First-principles data

optB88-vdW gives MoTaS3Se [P3m1] (+1% isotropic strain within the (0001) plane) a theoretical energy band gap of 0.00 eV.

PBE gives In5AlP6 [Pm] a mean atomic volume of 25.4 A^3/atom.

r²SCAN gives tungsten trisulfide (WS3) [Pm-3m] a mean atomic volume of 25.3 A^3/atom.

PBEsol predicts that ordered In0.2Al0.8Sb [R3m] has a theoretical smallest direct gap of 0.824 eV.

r²SCAN predicts that ordered In0.75Al0.25N [Pm] has a mean atomic volume of 14.2 A^3/atom.

PET-OMAD-S (machine-learned potential) predicts that rubidium hexachloroplumbate (Rb2PbCl6) [Fm-3m] has a heat of formation of -1.34 eV per atom. In the lab, it shows a formation enthalpy of -1293 kJ/mol (single crystal, 298 K).

SCAN gives bct tin [I4/mmm] (-3.6% [100] uniaxial strain, lateral dimensions fixed) a N(E) within ~0.2 eV of EF of 0.499 states/eV per atom, a mean Fermi speed of 16.25 10⁵ m/s and a uniaxial tensile stress (negative in compression) of -2.970 GPa.

PBE gives GaAlAs2 [P3m1] a Debye temperature derived from elastic moduli of 348.9 K.

r²SCAN gives Zintl phase sodium thallide (+2% isotropic strain within the (110) plane) a N(E) within ~0.2 eV of EF of 0.350 states/eV per atom and a mean Fermi speed of 6.493 10⁵ m/s.

SevenNet-l3i5 (machine-learned potential) predicts that TiZrHf2O8 [P2] (uniaxial strain ∥ [001]: +1.6%) has a mean atomic volume of 13.8 A^3/atom.

LDA predicts that MoSnS2Se2 [P3m1] (+1.5% (0001) biaxial strain, out-of-plane dimension fixed) has a theoretical energy band gap of 0.00 eV.

PBEsol gives Ga4In3P7 [R3m] (-3% isotropic strain within the (0001) plane) a strain component in the direction normal to (0001) of 1.618 %.